{"compound": "W2Rh3Zn", "space_group": "P4/mmm", "system": "neutral Zn-on-Rh antisite (next to 4 Rh, 4 W and 4 Zn), 24-atom cell", "method": "r²SCAN+SOC", "average DOS within approximately ±0.4 eV of the Fermi level [states/eV per atom]": 0.468}
{"compound": "FeCoNiB3", "space_group": "Cm, no. 8", "system": "Cu-on-Ni substitution (site 2 of 2), substitution level 1/6", "method": "optB86b-vdW", "average DOS within approximately ±0.4 eV of the Fermi level [states/eV per atom]": 0.503, "spin polarization P close to the Fermi level [%]": -8.72, "net spin magnetisation per cell [μ_B]": 5.126, "largest local spin magnetic moment μ_spin [μ_B]": 1.011}
{"compound": "TiTa2Nb3C3", "space_group": "R3, no. 146", "method": "hybrid DFT (HSE06)", "average DOS within approximately ±0.4 eV of the Fermi level [states/eV per atom]": 0.387}
{"compound": "SiBi3O7", "space_group": "P63", "method": "r²SCAN+rVV10", "average DOS within approximately ±0.4 eV of the Fermi level [states/eV per atom]": 0.378}